DFT results

Crystal & Symmetry & System & Functional & Remark & Result \\
\hline
Bi$_{3}$Ti on an amorphous HfO$_{2}$ substrate & - & - & r²SCAN & a learned potential made the glass; this method failed a lab check: effective work function on HfO₂ & effective work function 4.04 eV \\
NdMg$_{2}$(110)/cubic ZnS(110) contact & - & - & r2SCAN+rVV10 with HSE06 band edges & this method failed a lab check: a barrier's change between two metals on one substrate; 4f levels left out & electron barrier 1.14 eV; hole barrier 2.26 eV \\
Ti$_{2}$Zr$_{2}$YCa$_{2}$LiO$_{12}$ & P4$_{2}$, tetragonal & - & r²SCAN & - & formation energy -3.45 eV per atom \\
WC(10$\bar{1}$0)/PrHg(100) interface & - & - & r2SCAN+rVV10 & - & work of separation 3.59 J/m²; shortest distance across 2.36 Å; contact potential 2.38 eV \\
Im-3m Na(110) on P63mc AlN(11-20) & - & - & r2SCAN+rVV10 & this method failed a lab check: work of separation & work of separation 0.749 J/m² \\
CaF$_{2}$(111)/DyCl$_{3}$(021) interface & - & - & r2SCAN+rVV10 & - & work of separation 0.407 J/m²; shortest distance across 2.26 Å; interface dipole -1.48 eV \\
junction between GaAs$_{0.8125}$P$_{0.1875}$ and AlP, strained to AlP (001) & - & - & HSE06 with spin–orbit coupling & - & electron barrier from the first layer into the second -0.603 eV; hole barrier from the first layer into the second 1.20 eV; calculated first layer's gap 1.65 eV; calculated second layer's gap 2.25 eV \\
ThHf$_{6}$ZrO$_{16}$ (thorium hafnium zirconium oxide) & P$\bar{4}$2m, tetragonal & (101)-oriented surface & r²SCAN & - & surface energy 1.27 J/m² \\
ZnAl$_{2}$Se$_{4}$(100)/hexagonal MoS$_{2}$(0001) interface & - & - & r2SCAN+rVV10 & - & work of separation 0.166 J/m²; shortest distance across 3.40 Å; interface dipole -0.117 eV \\
junction between InAs$_{0.5}$P$_{0.5}$ and In$_{0.625}$Al$_{0.375}$P, strained to InP (001) & - & - & HSE06 with spin–orbit coupling & - & electron barrier from the first layer into the second 0.733 eV; hole barrier from the first layer into the second 0.369 eV; calculated first layer's gap 0.834 eV; calculated second layer's gap 1.94 eV \\
cubic LaAlO$_{3}$(110) covered by YAlO$_{3}$(001) & - & - & r2SCAN+rVV10 with HSE06 band edges & - & valence offset (film less substrate) -0.0622 eV; conduction offset (film less substrate) 2.42 eV \\
RbF(100)/Pb$_{2}$OClF(010) interface & - & - & r2SCAN+rVV10 & - & work of separation 0.138 J/m²; shortest distance across 3.25 Å; interface dipole -0.601 eV \\
LiH(100) covered by NaBr(100) & - & - & r2SCAN+rVV10 with HSE06 band edges & - & valence offset (film less substrate) -1.41 eV; conduction offset (film less substrate) -0.0350 eV \\
Co-Ru compound CoRu$_{7}$ & P$\bar{6}$m2, hexagonal & - & r²SCAN & - & density 12.07 g/cm³; energy above competing phases 77 meV/atom; cohesive energy 6.02 eV/atom; states at Fermi level 0.98 per eV per atom \\
LiF(100) covered by trigonal La$_{2}$O$_{3}$(0001) & - & - & r2SCAN+rVV10 with HSE06 band edges & - & valence offset (film less substrate) 3.02 eV; conduction offset (film less substrate) -3.56 eV \\
MgO$_{2}$H$_{2}$(0001)/CaMg$_{2}$N$_{2}$(0001) interface & - & - & r2SCAN+rVV10 & - & work of separation 1.31 J/m²; shortest distance across 1.04 Å; interface dipole -1.10 eV \\